Formula & Symmetry & Method & Result \\
\hline
NbBiO4 & Cmc21 & DFT (r2SCAN) & self-trapped hole level depth 0.96 eV; EST(h⁺) 0.361 eV \\
Ba3Si6O9N4 & P3 & DFT (r2SCAN) & self-trapped hole level depth 1.63 eV; EST(h⁺) 0.64 eV; depth of the self-trapped hole level on O 0.00 eV \\
P2O5 & Fdd2 & DFT (r2SCAN) & self-trapped hole level depth 3.01 eV; EST(h⁺) 1.31 eV \\
WCaSr2O6 & P21/c & DFT (r2SCAN) & self-trapped hole level depth 2.21 eV; EST(h⁺) 0.882 eV \\
Al2InN3 & Cmc21 & DFT (r2SCAN) & self-trapped hole level depth 0.64 eV; EST(h⁺) 0.03 eV \\
KGa2PS6 & P1 & DFT (r2SCAN) & self-trapped hole level depth 1.05 eV; EST(h⁺) 0.39 eV \\
ScLa3O6 & R-3 & DFT (r2SCAN) & self-trapped hole level depth 1.56 eV; EST(h⁺) 0.499 eV \\
cubic In2O3 & - & DFT (r2SCAN) & self-trapped hole level depth 1.11 eV; EST(h⁺) 0.338 eV \\
Ga3Li2SbO8 & R-3m & DFT (r2SCAN) & self-trapped hole level depth 2.10 eV; EST(h⁺) 0.75 eV; depth of the self-trapped hole level on O 2.10 eV \\
y-Y2Si2O7 & - & DFT (r2SCAN) & self-trapped hole level depth 2.53 eV; EST(h⁺) 1.05 eV \\
K3SiO3(NH2) & P-1 & DFT (r2SCAN) & self-trapped hole level depth 2.04 eV; EST(h⁺) 0.837 eV \\
ZnLaCsS3 & Cmcm & r²SCAN+rVV10 & self-trapped hole level depth 0.64 eV; EST(h⁺) 0.19 eV \\
TaBa3NaO6 & R-3c & DFT (r2SCAN) & self-trapped hole level depth 1.92 eV; EST(h⁺) 0.678 eV \\
FeSn2(CN)6 & P-3 & r²SCAN+rVV10 & self-trapped hole level depth 1.05 eV; EST(h⁺) 0.22 eV \\
Bi3SmO4Cl4 & Pmm2 & r²SCAN+rVV10 & self-trapped hole level depth 0.82 eV; EST(h⁺) 0.245 eV \\
ZnK2O2 & Ibam & DFT (r2SCAN) & self-trapped hole level depth 1.19 eV; EST(h⁺) 0.467 eV \\